formula  space group  case  method  result
hexagonal BaTiO3  P63/mmc  V substituting for Ti (site 1 of 2), 1 in 6  HSE06  net spin magnetisation per cell 1 Bohr magnetons; largest single-site spin moment (m<sub>max</sub>) 0.858 Bohr magnetons
CuY<sub>3</sub>Mg<sub>3</sub>Ge<sub>2</sub>  P-62m, No. 189  neutral Cu-on-Y antisite (Cu<sub>Y</sub>), 27-atom host supercell, chemical potentials taken from the elemental phases  PBEsol  formation energy E<sub>f</sub> 2.84 eV
B20 AlPt  -  Ag substituting for Pt (Ag<sub>Pt</sub>), substitution level 1/16  PBEsol  substitution energy E<sub>sub</sub> 1.55 eV
Ga<sub>2</sub>Rh<sub>3</sub>Mn  P-3m1, No. 164  neutral Ga vacancy (V<sub>Ga</sub>), 36-site supercell  PBEsol  mean outward displacement of first-shell atoms from the defect site -0.024 Å; largest host-atom relaxation distance 0.065 Å
RbSrCl3  Pnma  (0 0 1) slab, 11.4 Å thin film  HSE06  γ<sub>surf</sub> 0.24 J m-2
Nd<sub>2</sub>Be<sub>2</sub>SiO<sub>7</sub>  P-42<sub>1</sub>m, No. 113  -  PBEsol  largest single-site spin moment (m<sub>max</sub>) 2.883 Bohr magnetons
Al<sub>2</sub>Ag<sub>3</sub>NaB<sub>2</sub>S<sub>8</sub>  C2, No. 5  -  PBEsol  directional harmonic mean hole mass ⟨1/m<sub>h</sub>*⟩⁻¹ 1.187 mₑ; 50th-percentile optical transition energy 5.835 eV
TmAl3  Pm-3m  -  PBEsol  total magnetic moment per atom 0.31 Bohr magnetons per atom